According to r2SCAN+rVV10, a neutral vacancy on the Zn sublattice in ordered Cd<sub>0.25</sub>Zn<sub>0.75</sub>Se (P-43m) has a ΔM<sub>tot</sub> per vacancy of 0.73 Bohr magnetons.
According to r2SCAN meta-GGA, In<sub>3</sub>Cd<sub>2</sub>Ac<sub>3</sub> (Cmcm) has a B<sub>0</sub> of 48 GPa.
At the r2SCAN meta-GGA level, Ga<sub>13</sub>Nb<sub>5</sub> (Cmmm) shows an E<sub>f</sub> of -0.36 eV atom⁻¹.
At the r2SCAN+rVV10 level, the (01-11) EuGe2-type calcium disilicide surface shows a work function Φ of 4.00 eV.
According to r2SCAN+rVV10, Pd<sub>15</sub>TiLa<sub>16</sub>Sb<sub>32</sub> (I-42m) has a cell volume per atom of 25.6 Å3/atom.
At the r2SCAN meta-GGA level, the (111) Ir<sub>5</sub>TiSc<sub>2</sub>B<sub>2</sub> surface (P4/mbm) shows a surface energy σ of 2.52 J m-2.
At the rev-vdW-DF2 level, ScHCl<sub>2</sub> (P6<sub>3</sub>/mmc) shows a cell volume per atom of 16.7 Å3/atom.
According to r2SCAN meta-GGA, BeNb (Cmcm) has a net magnetization of 0.00 μB per atom.
At the the study of doping limits (r2SCAN+rVV10, against HSE06's band edges) level, BeCd<sub>3</sub>Te<sub>4</sub> (I-42m) shows an n-type Fermi-level limit below E<sub>C</sub> of 0.30 eV and a lowest Fermi level attainable by p-type doping, referenced to the VBM of -0.43 eV.
According to r2SCAN, at 300 K with vibrations, TaZrC<sub>2</sub> (R-3m) has a V(300 K) from r2SCAN with phonon contributions of 12.09 Å3/atom.
According to r2SCAN meta-GGA, Th2Hg (I4/mcm) has a net magnetization of 0.00 μB per atom.
According to r2SCAN+rVV10, the (100) InCuGeS<sub>4</sub> surface (I-4) has a semilocal IP of 6.63 eV and an electron affinity (semilocal DFT) of 4.96 eV.